With rev-vdW-DF2, we obtain for an ordered monolayer of the sulfonic acid C8H18O3S (R-SO3H → RSO3* + ½ H2, R = octyl) on bare Al(111) (4.15 molecules per nm², 2 per cell) (remark: not checked against measurements) a surface work function prior to functionalisation of 4.23 eV.
With rev-vdW-DF2, we obtain for an ordered monolayer of the thiol C11H25NS (R-SH → RS* + ½ H2, R = 11-aminoundecyl) on bare Ag(111) (4.63 molecules per nm², 1 per cell) (remark: not checked against measurements) a surface work function prior to functionalisation of 4.77 eV.
Calculations on an ordered monolayer of the thiol C6H5F9S (R-SH → RS* + ½ H2, R = 1H,1H,2H,2H-perfluorohexyl) on pristine Cu(100) (2.25 molecules per nm², 1 per cell) with BEEF-vdW on rev-vdW-DF2 geometries (remark: not checked against measurements) yield a surface work function prior to functionalisation of 4.73 eV.
With optB88-vdW on rev-vdW-DF2 geometries, we obtain for an ordered monolayer of the alcohol C18H38O (R-OH → RO* + ½ H2, R = octadecyl) on pristine Rh(111) (4.6 molecules per nm², 2 per cell) (remark: not checked against measurements; noisy by about 0.05 eV) a surface work function prior to functionalisation of 5.46 eV.